Calculated properties

At the r2SCAN+D3(BJ) level, a 2D sheet of NaH₂I in P2₁/m (3 layers) shows an ionization potential of 6.17 eV. At the sX-LDA level, ordered AgTe₀.₅S₀.₅ (110) in Cmc2₁ (4.1 Å film) shows a calculated smallest direct gap of 2.231 eV. At the HSE06 level, the (010) surface of In2B2PAs3 in Cm (5.6 Å film) (remark: doubtful: it includes the strain energy of another functional's geometry) shows a surface energy of 0.30 J/m2. At the EV93 level, Ba₅Bi₂O₂ in P4/mmm shows a calculated widest gap near the Fermi level of 0.384 eV and a calculated gap between filled and empty levels of 0.384 eV. According to PBEsol, Ni₄Zn (101̄1) in R3̄m (6.5 Å film) has a surface energy of 2.25 J/m2. According to PET-OMAD-S (machine-learned potential), LaCu₂InGe in P4/nmm has a formation energy of -0.49 eV/atom. At the r²SCAN level, FrSnTe₃ (001) in P1̄ (7.1 Å film) shows a surface energy of 0.22 J/m2. At the PET-MAD-S 1.6 (machine-learned potential) level, silicon on the aluminum site in Ti₂IrPtCu₂Al₂ in P4̄m2 (1 in 8) shows a substitution energy of 0.54 eV.